DFT results

Within MACE-MPA-0 (machine-learned potential), Li8SnO6 (P63cm) is found to have a single-crystal elastic constant C44 of 50.30 GPa, a VRH Poisson's ratio of 0.255, a polycrystalline P-wave velocity of 6.709 km/s, a transverse acoustic velocity v_T in polycrystalline form of 3.849 km/s and a Debye characteristic temperature from elastic data of 583.0 K.
Within MACE-MPA-0 (machine-learned potential), NiCo5Pd2 (P3m1) is found to have a single-crystal elastic constant C44 of 54.49 GPa.